Computed values

PBE0-1/3+SOC run on K2NaLiZn2O4 (No. 8), at the lattice parameters of Rb2NaLiZn2O4 finished: theoretical band gap = 4.54 eV
r2SCAN run on Ti3W (No. 71) finished: theoretical band gap = 0.00 eV